Calculated properties

DFT-HSE06 gives D022 Pd₃In (-3% biaxial strain in the (001) plane) a calculated band gap of 0.00 eV. SOGGA gives Al4 Ir1 Pt2 (C2/m) a density of states within about 0.2 eV of the Fermi level of 0.332 states/eV per atom. Hartree-Fock gives C₁₆H₂₈CuN₂O₂ (C2/c) (-1.5% biaxial strain in the (100) plane) a net magnetic moment of 0.02 μB per atom. DFT-PBEsol gives Al3 Pu1 (Pm3̄m) (+3% biaxial strain in the (001) plane) a density of 6.957 g/cm³, a mean distance to the nearest neighbour of 2.993 Å, a shortest distance from Al to its first shell of neighbours of 2.993 Å, a longest distance from Al to its first shell of neighbours of 3.064 Å and a strain normal to the (001) plane of -1.837 %. Experimentally, unstrained Al3 Pu1 (cubic, Pm-3m) has a density of 6.862 g/cm³ (form stable above 1483 K, X-ray density). DFT-r2SCAN predicts that Ga1 Mg1 (C2/m) (+1.6% uniaxial strain along [001], other dimensions held) has a density of states within about 0.2 eV of the Fermi level of 0.352 states/eV per atom, a mean Fermi velocity of 11.09 10⁵ m/s, an energy relative to the unstrained cell of 1.317 meV/atom and a uniaxial stress, positive in tension of 1.500 GPa. DFT-r2SCAN gives Co4 Pd3 (C2/m) (spins ferromagnetic) a net magnetic moment of 1.22 μB per atom. DFT-PBEsol gives Al1 Fe6 Si1 (P6̄m2) a calculated band gap of 0.00 eV. DFT-r2SCAN predicts that C4 Co4 Pb1 Sr1 (I422) has a density of 6.101 g/cm³, a mean distance to the nearest neighbour of 2.047 Å, a lattice constant a of 6.073 Å, a lattice constant c of 8.540 Å and a mean distance from the Pb site to its 16 nearest neighbours of 3.157 Å.